DFT-PBEsol predicts that F randomly substituted for Ni in Al<sub>3</sub>Ni<sub>2</sub> [P-3m1, no. 164] (c = 6.0/100 per lattice site, or 15% relative to Ni sites only) (remark: many defects may have changed form on relaxing) has a density of states at the Fermi level of 0.26 states/(eV atom).
PBEsol on rescaled r²SCAN geometries predicts that a free-standing [100] nanowire (d = 0.56 nm) of AlTi [P4/mmm, no. 123] (4-atom-cell indexing, 6-atom axial period of stoichiometry Al<sub>3</sub>Ti<sub>3</sub>) (remark: functionals differ widely on its moments) has a density of states at the Fermi level of 0.836 states/(eV atom).
LDA on PBEsol geometries predicts that Rh randomly substituted for Cu in Al<sub>2</sub>Cu [I4/mcm, no. 140] (c = 11.9/100 per lattice site, or 36% relative to Cu sites only) has a density of states at the Fermi level of 0.40 states/(eV atom).
LDA on PBEsol geometries gives randomly placed Ag atoms on Al sites in Al3Sc [Pm-3m] (5.8 per 100 lattice sites, or 8% of the Al sites) a density of states at the Fermi level of 0.33 states/(eV atom).
PBEsol on rescaled r²SCAN geometries predicts that a free-standing [110] nanowire (d = 0.96 nm) of RuSi [Pm-3m, no. 221] (Ru<sub>12</sub>Si<sub>12</sub> per period, 24 atoms in total) has a density of states at the Fermi level of 0.371 states/(eV atom).
r²SCAN on PBEsol geometries gives Pd randomly substituted for Ir in Ir [Fm-3m, no. 225] (12.0 for every 100 atomic sites of the perfect crystal) a density of states at the Fermi level of 0.95 states/(eV atom).
DFT-r2SCAN predicts that a free-standing [010] nanowire (d = 1.36 nm) of PdSi [Pnma, no. 62] (Pd<sub>17</sub>Si<sub>17</sub> per period, 34 atoms in total) has a density of states at the Fermi level of 0.418 states/(eV atom).
DFT-r2SCAN gives a freestanding 0.51-nm-thick (10-10)-oriented thin film of Ti [P6<sub>3</sub>/mmc, no. 194] (4 atomic layers thick, outermost Ti layer on each side 0.85 Å from the subsurface layer before relaxation) (remark: a lower magnetic state may have been missed; magnetic here, unlike the bulk, perhaps spuriously; functionals differ widely on its moments) a density of states at the Fermi level of 1.44 states/(eV atom).
PBEsol + non-self-consistent spin-orbit coupling on rescaled r²SCAN geometries gives a free-standing [100] nanowire (d = 0.94 nm) of OsSi [Pm-3m, no. 221] (Os<sub>8</sub>Si<sub>8</sub> per period, 16 atoms in total) (remark: functionals differ widely on its moments; its moments gain little, and may vanish with more k-points) a density of states at the Fermi level of 0.763 states/(eV atom).
r²SCAN on PBEsol geometries predicts that structurally amorphous Ru<sub>48</sub>W<sub>12</sub>C<sub>40</sub> (formed by rapid cooling of the melt) (remark: some light atoms bonded to each other; a learned potential made the glass) has a density of states at the Fermi level of 0.54 states/(eV atom).
PBEsol on rescaled r²SCAN geometries predicts that a freestanding 1.69-nm-thick (110)-oriented thin film of Al<sub>2</sub>Sc [Fd-3m, no. 227] (13-layer slab, Al-terminated on both sides) has a density of states at the Fermi level of 0.651 states/(eV atom).
PBEsol on rescaled r²SCAN geometries gives a free-standing 0.61 nm thick (112) film of Pt2Si [I4/mmm] (3 atomic layers) a density of states at the Fermi level of 0.226 states/(eV atom).
r²SCAN on PBEsol geometries predicts that Mg randomly substituted for Ti in Si<sub>2</sub>Ti [Fddd, no. 70] (c = 2.9/100 per lattice site, or 9% relative to Ti sites only) has a density of states at the Fermi level of 0.34 states/(eV atom).
DFT-r2SCAN predicts that a freestanding 0.8-nm-thick (100)-oriented thin film of Al<sub>2</sub>Au [Fm-3m, no. 225] (5-layer slab, Al-terminated on both sides) has a density of states at the Fermi level of 0.604 states/(eV atom).
r²SCAN on PBEsol geometries gives W randomly substituted for Al in AlNi [Pm-3m, no. 221] (c = 2.8/100 per lattice site, or 6% relative to Al sites only) a density of states at the Fermi level of 0.42 states/(eV atom).
RPBE on rescaled r²SCAN geometries predicts that a free-standing 0.79 nm diameter [10-10] nanowire of Al3Ir [P63/mmc] (24 atoms per repeat, as Al18Ir6) has a density of states at the Fermi level of 0.477 states/(eV atom).
r²SCAN on rescaled PBEsol geometries predicts that a free-standing 3.96 nm thick (0001) film of Co [P63/mmc] (20 atomic layers) has a density of states at the Fermi level of 0.746 states/(eV atom).
LDA on PBEsol geometries gives Ta randomly substituted for Hf in HfN [Fm-3m, no. 225] (c = 12.0/100 per lattice site, or 24% relative to Hf sites only) a density of states at the Fermi level of 0.31 states/(eV atom).
LDA on PBEsol geometries predicts that Ni randomly substituted for Al in AlNi<sub>3</sub> [Pm-3m, no. 221] (defect concentration 12% on the Al sublattice, 2.9 per 100 sites overall, FM starting configuration) (remark: any ferromagnetism of this host is weak, and may not be real) has a density of states at the Fermi level of 1.2 states/(eV atom).
RPBE on rescaled r²SCAN geometries gives a free-standing [0001] nanowire (d = 0.46 nm) of Re [P6<sub>3</sub>/mmc, no. 194] (5 atoms per unit cell) (remark: the relaxation wasn't fully converged) a density of states at the Fermi level of 1.19 states/(eV atom).
LDA on PBEsol geometries predicts that Mg randomly substituted for W in W [Im-3m, no. 229] (12.0 for every 100 atomic sites of the perfect crystal) has a density of states at the Fermi level of 0.51 states/(eV atom).
PBEsol + non-self-consistent spin-orbit coupling on rescaled r²SCAN geometries gives a free-standing 0.49 nm thick (100) film of PtAl2 [Fm-3m] (3 atomic layers, both faces Al-terminated) a density of states at the Fermi level of 0.332 states/(eV atom).